First-principles data

Calculations on TiRhAl2 (P4/mmm) with r²SCAN yield a cell volume per atom of 14.7 Å3/atom. Calculations on TiTa<sub>2</sub>Mn<sub>3</sub> (P4/mmm) with optB88-vdW yield a total magnetic moment per atom of 0.00 μB/atom.